DFT results

CoNi₂RhAl₄ (Fmm2, orthorhombic) by PET-OMat-S (machine-learned potential) → cell volume per atom 12.4 A^3/atom